Calculated properties

1. gaseous Ir(hfac)(CO), name: carbonyl(hexafluoroacetylacetonato)iridium: ωB97M-V//ωB97X-D3(BJ) (remark: not checked against measurements) vertical ionization energy 8.39 eV, adiabatic ionization energy 8.21 eV, vertical electron affinity 1.91 eV, adiabatic electron affinity 2.44 eV, anion vertical detachment energy 2.94 eV
2. Mo(110)-mediated fragmentation of Zn(C$_2$H$_5$)* into Zn* and C$_2$H$_5$*: RPBE//rev-vdW-DF2 (remark: this method puts whole depositions too far uphill) reaction energy (each species adsorbed separately) -0.22 eV
3. SiO$_2$ with an amorphous structure, reaction Si-O + H2O → Si-OH + H-O of one molecule with one Si-O bond, at one 1.63 Å bond picked as typical, with the attacked Si bonded to 4 O, and the leaving O to 2 Si at an angle of 126° to the bond: transition-state theory on r2SCAN+rVV10 (remark: not checked against measurements; a learned potential made the glass; no tunnelling or back reaction) log10 of the prefactor in s⁻¹ (including the zero-point term, 900 °C) 12.3
4. α-Al2O3 in R-3c, interstitial Pd: r2SCAN Bader charge of the Pd atom (defect charge +2) 0.75 e, Bader charge of the Pd atom (defect charge +1) 0.27 e, Bader charge of the Pd atom (defect charge 0) -0.37 e, Bader charge of the Pd atom (defect charge -2) -1.49 e